## TiN(111), with a full layer of O in the places of the next N, and H on one O in three, reaction OH* + BuSH → SBu* + H2O (BuSH = butanethiol), 0.93 nm² cell
r²SCAN+rVV10 results
d_TS(H–O) of the bond formed in the reaction: 1.00 Å
d_TS(Ti–S) of the bond formed in the reaction: 2.52 Å
d_TS(S–H) of the bond cleaved in the reaction: 1.97 Å
Ti-O interatomic distance at the TS geometry (min. of 3 bonds broken in the reaction): 2.51 Å
longest titanium–oxygen distance in the transition state among the 3 such bonds broken in the reaction: 4.21 Å
lower bound for the imaginary normal-mode frequency of the first-order saddle point: 123 cm⁻¹

## clean Ru(0001) surface, reaction C2H3O2* + NH3 → AcOH + NH2* at a full inhibitor layer of acetic acid (bound by AcOH → C2H3O2* + ½ H2; 7.6 per nm²), 1.57 nm² supercell
r²SCAN+rVV10 results
d_TS(H–O) of the bond formed in the reaction: 1.19 Å
d_TS(N–H) of the bond cleaved in the reaction: 1.32 Å
shorter of the two scissile oxygen–ruthenium bond distances at the transition state: 2.10 Å
longer of the two scissile O–Ru bond lengths in the TS geometry: 3.40 Å
lower bound for the imaginary normal-mode frequency of the first-order saddle point: 857 cm⁻¹
zero-point vibrational energy (ZPVE) correction to the transition-state energy vs separated reactants: 0.00 eV

## amorphous Al2O3 with 7.2 OH per nm², reaction iPrOH → OiPr* + H* (by O-H scission; iPrOH = isopropanol), 1.11 nm² cell
r²SCAN+rVV10 results
remark: one patch of a glass that a learned potential made; the slab has a lower form
d_TS(H–O) of the bond formed in the reaction: 1.09 Å
d_TS(O–Al) of the bond formed in the reaction: 1.81 Å
d_TS(O–H) of the bond cleaved in the reaction: 1.37 Å
lower bound for the imaginary normal-mode frequency of the first-order saddle point: 166 cm⁻¹

## methylated a-SiO2 representing SiOCH, with surface densities of 2.8 nm⁻² for Si-CH3 and 1.4 nm⁻² for OH, reaction OH* + Si(OH)(OtBu)3 → C12H27O4Si* + H2O (Si(OH)(OtBu)3 = tris(tert-butoxy)(hydroxy)silane), 1.45 nm² supercell
r²SCAN+rVV10 results
remark: one patch of a glass that a learned potential made; the slab may have a lower form
d_TS(H–O) of the bond formed in the reaction: 1.15 Å
d_TS(Si–O) of the bond formed in the reaction: 1.87 Å
d_TS(O–H) of the bond cleaved in the reaction: 1.28 Å
d_TS(Si–O) of the bond cleaved in the reaction: 1.81 Å
lower bound for the imaginary normal-mode frequency of the first-order saddle point: 959 cm⁻¹